According to DD-r²SCAN, Si on Hf's site next to a vacancy of O in HfO2 [Pca21] (in its lowest form at each charge) (remark: not checked against measurements) has a relaxation volume ΔV_rel of the +1 charge state, Fermi energy at the valence band edge of -9.8 Å3 and a charge-state +1 relaxation volume, Fermi level pinned to the conduction band edge of -8.0 Å3. According to DFT-r2SCAN, the point defect Si_Ti in TiSi [Pnma, no. 62] has an Ω_rel (supercell size: 192 sites) of 2.5 Å3, a distance from the point-defect atom to the closest silicon atom of 2.28 Å, a displacement of the Si defect atom from its site center of 0.58 Å and a net atomic charge of the Si defect atom from Bader analysis of -0.13 e. At the DFT-r2SCAN level, the point defect Osᵢ in OsSi [Pm3̄m, no. 221] (osmium split-interstitial pair centered on an osmium lattice site, approx. ⟨01-1⟩-oriented) shows an Ω_rel (supercell size: 108 sites) of 30.5 Å3 and a QTAIM charge of the Os interstitial atom of -1.44 e. According to DFT-r2SCAN, the point defect Se_N in w-AlN (ground-state structure at each charge state q) (remark: not checked against measurements) has a relaxation volume in charge state 0 of 18.3 Å3, a biaxial strain coefficient of the formation energy, (001) plane, tensile strain positive, charge state q = 0 of -323 meV/%, a lowest slope of formation energy vs. tensile strain among defect orientations, uniaxial stress along [100], charge 0 of -120 meV/% and a dE_f/dε for uniaxial stress ∥ [100] (ε > 0 in tension, q = 0, max. over orientations) of -105 meV/%. At the DFT-HSE06 level, the point defect Si_C in 3C-SiC (ground-state structure at each charge state q) (remark: not checked against measurements) shows a relaxation volume in charge state 0 of 15.5 Å3, a biaxial strain coefficient of the formation energy, (001) plane, tensile strain positive, charge state q = 0 of -297 meV/% and a slope of defect formation energy vs. axial tensile strain, uniaxial stress in the [110] direction, q = 0 of -157 meV/%. According to DD-r²SCAN, Ge_Ga-O_N in wurtzite GaN [P6₃mc, no. 186] (ground-state structure at each charge state q) (remark: not checked against measurements) has a relaxation volume in charge state 0 of 4.3 Å3, a biaxial strain coefficient of the formation energy, (001) plane, tensile strain positive, charge state q = 0 of -128 meV/%, a lowest slope of formation energy vs. tensile strain among defect orientations, uniaxial stress along [100], charge 0 of -75 meV/% and a dE_f/dε for uniaxial stress ∥ [100] (ε > 0 in tension, q = 0, max. over orientations) of 21 meV/%. At the DFT-HSE06 level, v_As-v_Ga in ZB GaAs (ground-state structure at each charge state q) shows a relaxation volume ΔV_rel of the -2 charge state, Fermi energy at the valence band edge of -24.7 Å3, a charge-state -2 relaxation volume, Fermi level pinned to the conduction band edge of -62.2 Å3, a biaxial strain coefficient of the defect formation energy ((001) plane, tensile positive), lowest value over all orientations, charge state -2, Fermi energy at the valence-band edge of 93 meV/%, a maximum dE_f/dε over defect orientations for biaxial tensile strain in the (001) plane, q = -2, E_F at the VBM of 197 meV/%, a strain derivative of the defect formation energy for uniaxial stress along [110] (tensile strain positive), charge state -2, E_F at the VBM, minimum over defect orientations of 40 meV/% and a max. dE_f/dε over orientations (uniaxial stress ∥ [110], tensile ε > 0, q = -2, E_F = E_VBM) of 150 meV/%. According to DD-r²SCAN, C_N-P_Si in beta-Si₃N₄ [P6₃/m, no. 176] (ground-state structure at each charge state q) (remark: not checked against measurements) has a relaxation volume in charge state 0 of 0.0 Å3, a biaxial strain coefficient of the formation energy, (001) plane, tensile strain positive, charge state q = 0 of 12 meV/%, a lowest slope of formation energy vs. tensile strain among defect orientations, uniaxial stress along [100], charge 0 of -23 meV/% and a dE_f/dε for uniaxial stress ∥ [100] (ε > 0 in tension, q = 0, max. over orientations) of 50 meV/%.